According to transition-state theory on rev-vdW-DF2//r2SCAN+rVV10, the reaction O-H* + AlMe2(OiPr) → O-AlMe2* + iPrOH (AlMe2(OiPr) = isopropoxodimethylaluminium) at a full inhibitor layer of acetic acid (bound by AcOH + OH* → C2H3O2* + H2O; 3.4 per nm²) on a-SiO2 slab with 4.1 surface OH per nm² (1.45 nm² surface unit cell, gas-phase pressure of 10 Pa) (remark: not checked against measurements; one patch of a glass that a learned potential made; the slab has a lower form; with estimated vibrations) has an Arrhenius activation energy for reaction from the adsorbed state (250 °C) of 0.94 eV, a log10 of the surface reaction rate constant relative to the adsorbed state, k in s⁻¹, T = 250 °C of 4.0, a log10 kr (reverse reaction, kr in s⁻¹) at 250 °C of 6.0 and a base-10 logarithm of the reactive sticking coefficient, 250 °C of -5.2. According to transition-state theory on rev-vdW-DF2//r2SCAN+rVV10, the reaction HfCl4 → HfCl3* + Cl* at a full inhibitor layer of butanethiol (bound by BuSH → C4H9* + S* + ½ H2; 2.7 per nm²) on bare W(110) (1.48 nm² cell, gas at 10 Pa) (remark: not checked against measurements; from a constrained structure, not a true saddle; the inhibitors move aside, over an unknown barrier; the top may be a constrained point on the way into the layer; with estimated vibrations) has an Arrhenius activation energy for reaction from the adsorbed state (250 °C) of 0.25 eV, a log10 of the surface reaction rate constant relative to the adsorbed state, k in s⁻¹, T = 250 °C of 9.4, a log10 kr (reverse reaction, kr in s⁻¹) at 250 °C of 9.2 and a log10(forward TOF / s⁻¹) at 250 °C, without the back reaction of 1.0. According to transition-state theory on rev-vdW-DF2//r2SCAN+rVV10, the reaction Hf(NMe2)4 → C8H23HfN4* + H* (by C-H scission; Hf(NMe2)4 = tetrakis(dimethylamido)hafnium) at a full inhibitor layer of hexafluoroacetylacetone (enol) (bound by Hhfac → C5HO2F6* + ½ H2; 2.7 per nm²) on bare Cu(111) surface (1.48 nm² surface unit cell, gas-phase pressure of 10 Pa) (remark: not checked against measurements; the inhibitors move aside, over an unknown barrier; with estimated vibrations) has an Arrhenius activation energy for reaction from the adsorbed state (250 °C) of 1.08 eV, a log10 of the surface reaction rate constant relative to the adsorbed state, k in s⁻¹, T = 250 °C of -0.5, a log10 kr (reverse reaction, kr in s⁻¹) at 250 °C of 7.7 and a base-10 logarithm of the reactive sticking coefficient, 250 °C of -15.9. According to transition-state theory on rev-vdW-DF2//r2SCAN+rVV10, the reaction [C5H7O2]* + Ti(NMe2)4 → NMe2* + [C5H7O2]Ti(NMe2)3 (Ti(NMe2)4 = tetrakis(dimethylamido)titanium) at a full inhibitor layer of acetylacetone (enol) (bound by Hacac + NH2* → C5H7O2* + NH3; 3.4 per nm²) on a-Si3N4 slab terminated by NH2 (4.3 nm⁻²) and NH (4.3 nm⁻²) (1.16 nm² surface unit cell, gas-phase pressure of 10 Pa) (remark: not checked against measurements; from a constrained structure, not a true saddle; its edge-sharing tetrahedra may be unusually reactive; one patch of a glass that a learned potential made; the slab has a lower form; with estimated vibrations) has an Arrhenius activation energy for reaction from the adsorbed state (250 °C) of 5.39 eV, a log10 of the surface reaction rate constant relative to the adsorbed state, k in s⁻¹, T = 250 °C of -41.1 and a base-10 logarithm of the reactive sticking coefficient, 250 °C of -54.6. According to transition-state theory on r2SCAN+rVV10, the reaction OH* + phenol → OPh* + H2O on a-Al2O3 slab with 7.2 surface OH per nm² (1.11 nm² surface unit cell, gas-phase pressure of 10 Pa) (remark: this method missed its lab check on sticking probabilities; includes a surface proton's move; one patch of a glass that a learned potential made; the slab has a lower form) has an Arrhenius activation energy for reaction from the adsorbed state (250 °C) of 0.76 eV, a log10(A / s⁻¹) for the reaction from the adsorbed state at 250 °C of 12.6 and a log10 of the surface reaction rate constant relative to the adsorbed state, k in s⁻¹, T = 250 °C of 5.2. According to transition-state theory on optB88-vdW//r2SCAN+rVV10, the reaction Ru(tmm)(CO)3 → Ru(tmm)(CO)2* + CO* (Ru(tmm)(CO)3 = tricarbonyl(trimethylenemethane)ruthenium) at a full inhibitor layer of hexafluoroacetylacetone (enol) (bound by Hhfac → C5HO2F6* + ½ H2; 2.8 per nm²) on clean TiN (100) facet (1.78 nm² surface unit cell, gas-phase pressure of 10 Pa) (remark: not checked against measurements; from a constrained structure, not a true saddle; its electronic state is in doubt; with estimated vibrations) has an Arrhenius activation energy for reaction from the adsorbed state (250 °C) of 3.81 eV, a log10 of the surface reaction rate constant relative to the adsorbed state, k in s⁻¹, T = 250 °C of -25.4 and a base-10 logarithm of the reactive sticking coefficient, 250 °C of -38.7. According to transition-state theory on optB88-vdW//r2SCAN+rVV10, the reaction MoO2Cl2 → MoO2Cl* + Cl* at a full inhibitor layer of methoxytrimethylsilane (bound by SiMe3(OMe) → SiC4H11O* + ½ H2; 2.6 per nm²) on bare Mo(110) surface (1.54 nm² surface unit cell, gas-phase pressure of 10 Pa) (remark: not checked against measurements; an unconfirmed saddle; with estimated vibrations) has an Arrhenius activation energy for reaction from the adsorbed state (400 °C) of 0.11 eV, a log10 of the surface reaction rate constant relative to the adsorbed state, k in s⁻¹, T = 400 °C of 12.4, a log10 kr (reverse reaction, kr in s⁻¹) at 400 °C of 9.5 and a log10(forward TOF / s⁻¹) at 400 °C, without the back reaction of 4.2. According to transition-state theory on r2SCAN+rVV10, the reaction O-H* + Ru(cymene)(chd) → O-Ru(cymene)(chd·H)* (Ru(cymene)(chd) = (1,3-cyclohexadiene)(p-cymene)ruthenium) on amorphous TiO2 with 4.1 OH per nm² (1.46 nm² cell, gas at 10 Pa) (remark: this method missed its lab check on sticking probabilities; a lower path may exist; one patch of a glass that a learned potential made) has an Arrhenius activation energy for reaction from the adsorbed state (250 °C) of 0.32 eV, a log10(A / s⁻¹) for the reaction from the adsorbed state at 250 °C of 11.7, a log10 of the surface reaction rate constant relative to the adsorbed state, k in s⁻¹, T = 250 °C of 8.6, a log10 kr (reverse reaction, kr in s⁻¹) at 250 °C of 5.6 and a log10(forward TOF / s⁻¹) at 250 °C, without the back reaction of 4.1. According to transition-state theory on HSE06-D3(BJ)//r2SCAN+rVV10, the reaction Cl* + SiMe3(NMe2) → NMe2* + SiMe3Cl (SiMe3(NMe2) = (dimethylamino)trimethylsilane) on (-111) facet of monoclinic HfO2 bearing 2.3 terminal and 6.9 bridging chlorine atoms per square nanometer (1.31 nm² surface unit cell, gas-phase pressure of 10 Pa) (remark: r2SCAN+rVV10 missed its lab check on sticking probabilities; includes the strain of a crowded layer) has an Arrhenius activation energy for reaction from the adsorbed state (250 °C) of 3.13 eV, a log10 of the surface reaction rate constant relative to the adsorbed state, k in s⁻¹, T = 250 °C of -20.4, a log10 kr (reverse reaction, kr in s⁻¹) at 250 °C of -13.6 and a base-10 logarithm of the reactive sticking coefficient, 250 °C of -32.6. At the transition-state theory on r2SCAN+rVV10 level, the reaction RuO4 → RuO3* + O* at a full inhibitor layer of acetic acid (bound by AcOH → C2H3O2* + ½ H2; 7.6 per nm²), less one molecule per cell, on bare Ru(0001) surface (1.57 nm² surface unit cell, gas-phase pressure of 10 Pa) (remark: not checked against measurements; with estimated vibrations) shows an Arrhenius activation energy for reaction from the adsorbed state (250 °C) of 0.84 eV, a log10(A / s⁻¹) for the reaction from the adsorbed state at 250 °C of 13.2, a log10 of the surface reaction rate constant relative to the adsorbed state, k in s⁻¹, T = 250 °C of 5.1, a log10 kr (reverse reaction, kr in s⁻¹) at 250 °C of 7.6 and a log10(forward TOF / s⁻¹) at 250 °C, without the back reaction of 4.2. According to transition-state theory on ωB97M-V//r2SCAN+rVV10, the reaction HfI4 → HfI3* + I* on hydroxylated m-ZrO2(-111), bridging OH coverage 4.5 nm⁻² (1.33 nm² surface unit cell, gas-phase pressure of 10 Pa) (remark: r2SCAN+rVV10 missed its lab check on sticking probabilities; includes a rearrangement of the surface) has an Arrhenius activation energy for reaction from the adsorbed state (250 °C) of 0.52 eV, a log10 of the surface reaction rate constant relative to the adsorbed state, k in s⁻¹, T = 250 °C of 7.4 and a log10(forward TOF / s⁻¹) at 250 °C, without the back reaction of 3.9. At the transition-state theory on optB88-vdW//r2SCAN+rVV10 level, the reaction O-H* + MoCl5 → O-MoCl4* + HCl at a full inhibitor layer of (dimethylamino)trimethylsilane (bound by SiMe3(NMe2) + H* → SiC3H9* + C2H7N; 2.5 per nm²), less one molecule per cell, on amorphous Si2N2O substrate exposing 1.7 NH2, 3.4 OH and 3.4 NH sites per square nanometer (1.18 nm² surface unit cell, gas-phase pressure of 10 Pa) (remark: not checked against measurements; an unconfirmed saddle; its edge-sharing tetrahedra may be unusually reactive; one patch of a glass that a learned potential made; the slab has a lower form; with estimated vibrations) shows an Arrhenius activation energy for reaction from the adsorbed state (400 °C) of 0.54 eV, a log10 of the surface reaction rate constant relative to the adsorbed state, k in s⁻¹, T = 400 °C of 5.3, a log10 kr (reverse reaction, kr in s⁻¹) at 400 °C of -1.7 and a base-10 logarithm of the reactive sticking coefficient, 400 °C of -5.6.